First-principles data

At the r2SCAN+rVV10 level, a film of Pnma yttrium orthoaluminate (100) on I4/mcm tribarium silicate (112) shows a work of separation of 1.03 J/m², a shortest distance across of 2.13 Å and an interface dipole of 2.05 eV.
According to r2SCAN+rVV10, a film of Fm3̄m Co₂FeAl (100) on Pnnm calcium chloride (010) has a shortest distance across of 2.33 Å and an interface dipole of -0.432 eV.